{"compound": "tetragonal Fe2Al3 (001) surface", "space_group": "I4/mmm", "system": "7.1 Å film", "method": "r2SCAN meta-GGA", "work function [eV]": 3.28}